Calculated properties

Within rev-vdW-DF2, an adlayer of acac on Sc/Si-terminated ScSi(010) (axes c < a < b) (1.6 nm² cell, acac: acetylacetonate) (remark: not checked against measurements; lies above a mixture of thinner and denser layers in rev-vdW-DF2) is found to have an integral formation energy per adsorbate at 1.3 nm⁻² coverage, vs. CH4(g), H2O(g) and H2(g) of 2.19 eV and an integral formation energy per adsorbate at 1.9 nm⁻² coverage, vs. CH4(g), H2O(g) and H2(g) of 2.13 eV.
Within r2SCAN+rVV10//rev-vdW-DF2, a layer of adsorbed Cl atoms on Si-terminated ZrSi2(021) (c < a < b setting) (0.92 nm² surface supercell) (remark: not checked against measurements; the surface itself rearranges; may be far too high, as forms that rebuild the surface were set aside) is found to have a ΔEf per adsorbate at 9.8 nm^-2 vs. Cl2(g), mean of -2.19 eV and a ΔEf per adsorbate at 10.9 nm^-2 vs. Cl2(g), mean of -2.11 eV.
an overlayer of CHC on Si-terminated Mo3Si(110) (1.35 nm² surface supercell) was studied in r2SCAN+rVV10//rev-vdW-DF2 (remark: not checked against measurements; the surface itself rearranges; at best metastable in rev-vdW-DF2; a forced packing, past saturation), where its ΔEf per adsorbate at 12.6 nm^-2 vs. CH4(g) and H2(g), mean equals 3.99 eV and its ΔEf per adsorbate at 13.3 nm^-2 vs. CH4(g) and H2(g), mean equals 4.51 eV.
Within RPBE//rev-vdW-DF2, an adlayer of WCp on W(110) (1.78 nm² surface supercell) (remark: not checked against measurements) is found to have an average formation energy per adsorbed species at 0.6 per square nanometre, referred to solid tungsten and the gases CH4 and H2 of 5.93 eV, an average formation energy per adsorbed species at 1.7 per square nanometre, referred to solid tungsten and the gases CH4 and H2 of 5.87 eV, an average formation energy per adsorbed species at 2.2 per square nanometre, referred to solid tungsten and the gases CH4 and H2 of 6.04 eV, an average formation energy per adsorbed species at 2.8 per square nanometre, referred to solid tungsten and the gases CH4 and H2 of 5.97 eV, an average formation energy per adsorbed species at 3.4 per square nanometre, referred to solid tungsten and the gases CH4 and H2 of 6.14 eV and an average formation energy per adsorbed species at 3.9 per square nanometre, referred to solid tungsten and the gases CH4 and H2 of 6.47 eV.
an adlayer of atomic O on Ir(211) (1.09 nm² cell) was studied in rev-vdW-DF2, where its ΔEf per adsorbate at 14.6 nm^-2 vs. O2(g), mean equals -1.52 eV and its ΔEf per adsorbate at 16.4 nm^-2 vs. O2(g), mean equals -1.43 eV.
Within r2SCAN+rVV10//rev-vdW-DF2, N(CH3)2-covered N/Ti-terminated TiN(100) (1.07 nm² surface supercell) (remark: not checked against measurements; a forced packing, past saturation) is found to have an integral formation energy per adsorbate at 6.5 nm⁻² coverage, vs. CH4(g), NH3(g) and H2(g) of 1.99 eV.
Within rev-vdW-DF2, an adlayer of Cp on Ru(10-15) (1.35 nm² surface supercell) (remark: not checked against measurements) is found to have a ΔEf per adsorbate at 0.7 nm^-2 vs. CH4(g) and H2(g), mean of 3.30 eV, a ΔEf per adsorbate at 1.5 nm^-2 vs. CH4(g) and H2(g), mean of 3.42 eV, a ΔEf per adsorbate at 2.2 nm^-2 vs. CH4(g) and H2(g), mean of 3.47 eV, a ΔEf per adsorbate at 3.0 nm^-2 vs. CH4(g) and H2(g), mean of 3.55 eV and a ΔEf per adsorbate at 4.4 nm^-2 vs. CH4(g) and H2(g), mean of 4.50 eV.
CH-covered Al/Co-terminated CoAl(110) (0.91 nm² surface supercell) was studied in optB88-vdW//rev-vdW-DF2 (remark: not checked against measurements), where its ΔEf per adsorbate at 1.1 nm^-2 vs. CH4(g) and H2(g), mean equals 0.93 eV, its ΔEf per adsorbate at 4.4 nm^-2 vs. CH4(g) and H2(g), mean equals 0.95 eV and its ΔEf per adsorbate at 9.9 nm^-2 vs. CH4(g) and H2(g), mean equals 1.41 eV.
BH* on Rh(211) (1.07 nm² surface supercell) was studied in rev-vdW-DF2 (remark: the surface itself rearranges), where its ΔEf per adsorbate at 23.4 nm^-2 vs. BH3(g) and H2(g), mean equals -1.54 eV.
Within optB88-vdW//rev-vdW-DF2, CHC-covered Al/Rh-terminated RhAl(110) (1.01 nm² surface supercell) (remark: not checked against measurements) is found to have a ΔEf per adsorbate at 8.9 nm^-2 vs. CH4(g) and H2(g), mean of 3.93 eV and a ΔEf per adsorbate at 11.9 nm^-2 vs. CH4(g) and H2(g), mean of 4.34 eV.
Within rev-vdW-DF2, NH2-covered Co/Si-terminated CoSi(100) (1.17 nm² surface supercell) (remark: not checked against measurements; the surface itself rearranges; at best metastable in rev-vdW-DF2; a forced packing, past saturation) is found to have a ΔEf per adsorbate at 16.2 nm^-2 vs. NH3(g) and H2(g), mean of 0.39 eV.
an adlayer of atomic Co on Co(0001) (0.85 nm² cell) was studied in RPBE//rev-vdW-DF2 (remark: not checked against measurements; lies above a mixture of thinner and denser layers in rev-vdW-DF2), where its mean formation energy per adsorbate at 4.7 per nm², against Co(s) equals 0.67 eV, its mean formation energy per adsorbate at 7.1 per nm², against Co(s) equals 0.55 eV, its mean formation energy per adsorbate at 9.4 per nm², against Co(s) equals 0.43 eV, its mean formation energy per adsorbate at 11.8 per nm², against Co(s) equals 0.37 eV, its mean formation energy per adsorbate at 14.1 per nm², against Co(s) equals 0.26 eV and its mean formation energy per adsorbate at 16.5 per nm², against Co(s) equals 0.17 eV.